{"formula": "Ga6Ag2Mg", "sg": "No. 14", "xc": "r2SCAN meta-GGA", "plasma energy ħω_p [eV]": 5.31, "rms electron group velocity at EF [×10⁵ m/s]": 8.14, "ρ0λ product [×10⁻¹⁶ Ω m²]": 15.4, "ωp,min [eV]": 4.59, "ωp,max [eV]": 6.15, "ρλ along the most favorable axis [×10⁻¹⁶ Ω m²]": 12.3}
{"formula": "RuCeSiH", "sg": "No. 129", "xc": "r2SCAN meta-GGA", "plasma energy ħω_p [eV]": 1.85, "rms electron group velocity at EF [×10⁵ m/s]": 2.15, "ρ0λ product [×10⁻¹⁶ Ω m²]": 33.9, "ωp,min [eV]": 1.51, "ωp,max [eV]": 2.00, "ρλ along the most favorable axis [×10⁻¹⁶ Ω m²]": 28.9}